Computed values

* Si2N2O (#36), oxygen on the nitrogen site (O_N), charge +1, atom: N with 3 Si at 1.70 to 1.74 Å, 2.8 Å from the defect: r2SCAN meta-GGA Bader charge of N (ground state) -2.30 e, change in the Bader charge of N (from the perfect crystal) 0.01 e
* beta-Si3N4, vacant silicon site neighboring substitutional germanium on the silicon site (Va_Si–Ge_Si), charge -2, on the N site with 3 Si at 1.73 Å, atom: N with 1 N at 1.49 Å, 1 Si at 1.76 Å and 1 Ge at 1.80 Å, part of the defect: r2SCAN meta-GGA Bader charge of N (ground state) -1.27 e